Computed values

At the HSE06 ΔSCF on r2SCAN+rVV10 geometries level, a Zr atom (in C2H6NZr; bonded to N, and to 4 O of the surface) of the adsorbed product of the step O-H* + (O)2Zr(NMe2)2* → (O)3Zr(NMe2)* + HNMe2 (earlier: Zr(NMe2)4 binds at O-H and loses NMe2 as HNMe2, then the grafted group loses NMe2 as HNMe2 to another O-H) on OH-terminated m-ZrO2(-111) (4.5 bridging OH nm⁻²) (θ = 0.75 nm⁻²) (remark: its lab check passed, but had no case like this; the product may have lower forms; less sure for a transition metal in a compound) shows a Zr 3d5/2 core-level shift with respect to the substrate line of -1.16 eV.